Crystal & Functional & Remark & Result \\
\hline
TaB₂ contact on ZnO(10-10) & r2SCAN with HSE06 band edges & this method failed its lab check & n-type Schottky barrier height -0.05 eV; p-type Schottky barrier height 2.55 eV \\
Pm-3m ZrIr3(110) on Pna21 CdP2(100) & r2SCAN+rVV10 & - & minimum atom–atom distance between film and substrate 2.23 Å; interfacial dipole energy 0.94 eV \\
In0.875Al0.125P/In0.4375Ga0.5625As0.9375P0.0625 on In0.875Al0.125P(001) & HSE06 + SOC & - & barrier height for electrons going from In₀.₈₇₅Al₀.₁₂₅P to In₀.₄₃₇₅Ga₀.₅₆₂₅As₀.₉₃₇₅P₀.₀₆₂₅ -0.400 eV; barrier height for holes going from In₀.₈₇₅Al₀.₁₂₅P to In₀.₄₃₇₅Ga₀.₅₆₂₅As₀.₉₃₇₅P₀.₀₆₂₅ -0.483 eV; calculated Eg(In₀.₈₇₅Al₀.₁₂₅P) 1.667 eV; calculated Eg(In₀.₄₃₇₅Ga₀.₅₆₂₅As₀.₉₃₇₅P₀.₀₆₂₅) 0.784 eV \\
Pm-3m Ba₃SnO(110) on R-3 Ba₂BiSbO₆(10-14) & r2SCAN+rVV10 & - & minimum atom–atom distance between film and substrate 2.44 Å; interfacial dipole energy -1.42 eV \\
P6₃/mmc Ti₂AlC(0001) on Ia-3 Dy₂O₃(110) & r2SCAN+rVV10 & - & minimum atom–atom distance between film and substrate 2.01 Å; interfacial dipole energy 3.35 eV \\
AgZn contact on diamond(111) & r2SCAN with HSE06 band edges & this method failed its lab check & n-type Schottky barrier height 4.23 eV; p-type Schottky barrier height 1.06 eV \\
I4/m Zr₅Te₄(100) on Pm-3m Ca₃PN(110) & r2SCAN+rVV10 & - & minimum atom–atom distance between film and substrate 3.01 Å; interfacial dipole energy 1.34 eV \\
Sc contact on Ga₂AsSb(110) & r²SCAN & - & energy per unit interface area -2.60 J/m2 \\